Calculated properties

At the PBEsol on HSE06 geometries level, a substitutional cobalt dopant in germanium (at the measured lattice, charge 0, spin 1/2, about C3v symmetry, nucleus: Ge with 4 Ge at 2.45 Å, 6.18 Å from the atom with the most spin, mean of 3 alike) (remark: another electronic state than HSE06's; may be spin-contaminated; the isotropic part lacks core polarization) shows an isotropic hyperfine coupling A_iso of the ⁷³Ge nucleus of -11.4 MHz and a ⁷³Ge dipolar hyperfine constant T (A∥ = a_iso + 2T) of -0.36 MHz.